DFT results

formula & symmetry & method & theoretical VBM–CBM gap [eV] \\
\hline
trigonal KSc(SO$_{4}$)$_{2}$ & P-3 & HSE & 6.8 \\